First-principles data

formula & space group & case & functional & result & observed \\
\hline
AsCaPd & P-6m2, No. 187 & - & PBEsol, Reuss's bound at 300 K & PBEsol Reuss bulk modulus KR at room temperature 58 GPa & - \\
GaMg & Pm-3m, No. 221 & - & r2SCAN meta-GGA & E_form -0.11 eV per atom & GaMg (I41/a): formation enthalpy = -26 kJ/mol (referred to solid Mg and solid Ga) \\
Sc2S3 & Fddd & - & HSE06 hybrid DFT & E_form -2.15 eV per atom & formation enthalpy = -1171.5 kJ/mol (298 K) \\
Li2MgSb2Zn & Pmc21, No. 26 & - & HSE06 hybrid DFT & theoretical lowest direct bandgap 1.00 eV; mass per unit volume 4.34 g cm⁻³; energy relative to competing phases 58 meV atom⁻¹ & - \\
As2CuLi4 & R3m, No. 160 & - & anisotropic Eliashberg theory in PBEsol & critical temperature within the anisotropic Migdal–Eliashberg formalism 0.0 K & - \\
P2RbRh2 & I4/mmm, No. 139 & element: Rh & r2SCAN meta-GGA & mean screening shift of the Rh 3d5/2 core level 0.27 eV & - \\
B2Li2O10Si3 & Fdd2, No. 43 & - & HSE06 hybrid DFT & theoretical lowest direct bandgap 8.01 eV & - \\
CCo2LuSi & Cmcm, No. 63 & - & r²SCAN+rVV10 & E_form -0.59 eV per atom & - \\